Computed values

Q: What does HSE06 give for Ag_i migration in monoclinic ZrO2 (space group #14) (path: the lowest for long-range travel, charge +1) (remark: not checked against measurements)?
A: The migration barrier is 2.36 eV.

Q: What does HSE06 on r2SCAN+rVV10 geometries give for a single layer of SnS-type GeS (uniform polarization reversal at fixed lattice) (remark: not checked against measurements; not at this method's own saddle)?
A: The activation barrier for polarization switching is 570.26 meV per 4-atom cell.

Q: What does rev-vdW-DF2 give for Ru(cyclo-CCHCHCHCH)(C2H5)(CO)2(ads) on Ru(10-11) (remark: a ligand is bound by another atom than usual; a pose with a barely broken bond is lower; some starts fell apart, so it may be short-lived)?
A: The sum of net atomic Bader charges over the adsorbate is -1.38 e, the change in work function due to adsorption of one adsorbate per 1.59 nm² is -0.45 eV and the upper end of the adsorbate's harmonic vibrational spectrum is 3061 cm⁻¹.

Task: estimate the r2SCAN with HSE06 band edges result for Al on the Hf site in baddeleyite-type HfO2 (in the growth that favours it most, with chemical potentials relative to the elements of -6.62 eV for Al and -9.21 eV for Hf) (remark: not checked against measurements).
Answer: formation energy in the +1 charge state with the Fermi level at the valence band maximum 1.81 eV, formation energy in the -1 charge state with the Fermi level at the valence band maximum 3.77 eV and defect formation energy E^f for a mid-gap Fermi level 0.93 eV